rev-vdW-DF2 gives the reaction Ir(EtCp)(chd)* → Ir(cyclo[C(CHCH3)CHCHCHCH])(chd)* + H* on Ir(111) precovered with 7.4 O per nm² (1.61 nm² cell, chd: 1,3-cyclohexadiene) (remark: the barrier may be too high, as the path starts above the reactants' lowest state) a carbon-hydrogen distance in the activated complex (bond being broken) of 1.85 angstrom, an imaginary frequency of the transition state (magnitude, rigid slab) of 184 cm⁻¹, a net adsorbate charge at the transition state from Bader analysis of 0.46 e and a ZPE(TS) − ZPE(reactant state) of -0.16 eV. rev-vdW-DF2 predicts that the reaction RuCp2* → Ru(cyclo[CCHCHCHCH])(Cp)* + H* on Ru(10-11) has a carbon-hydrogen distance in the activated complex (bond being broken) of 1.55 angstrom, an imaginary frequency of the transition state (magnitude, rigid slab) of 872 cm⁻¹, a net adsorbate charge at the transition state from Bader analysis of -0.25 e and a ZPE(TS) − ZPE(reactant state) of -0.18 eV. rev-vdW-DF2 predicts that the surface reaction CH3C(ads) + O(ads) → CH2C(ads) + OH(ads) on Mo(110) has a carbon-hydrogen distance in the activated complex (bond being broken) of 1.56 angstrom, a length of the forming H-O bond in the transition state of 1.21 angstrom, an imaginary frequency of the transition state (magnitude, rigid slab) of 1315 cm⁻¹, a net adsorbate charge at the transition state from Bader analysis of -1.76 e and a ZPE(TS) − ZPE(reactant state) of -0.13 eV. rev-vdW-DF2 predicts that the step c-[CH2CH2CH2CHCHCH](ad) → chd(ad) + H(ad) on the (0001) facet of Co (chd: 1,3-cyclohexadiene) has a carbon-hydrogen distance in the activated complex (bond being broken) of 1.46 angstrom, an imaginary frequency of the transition state (magnitude, rigid slab) of 823 cm⁻¹, a net adsorbate charge at the transition state from Bader analysis of -0.52 e and a ZPE(TS) − ZPE(reactant state) of -0.16 eV.